Crystal	Symmetry	System	Functional	Highest power factor over relaxation time (300 K) [×10¹⁰ W/(m K² s)]	Highest power factor over relaxation time (600 K) [×10¹⁰ W/(m K² s)]	Highest power factor over relaxation time (900 K) [×10¹⁰ W/(m K² s)]
beta-PbO2	No. 136	hole-type charge carriers	HSE06 with spin–orbit coupling	46	100	130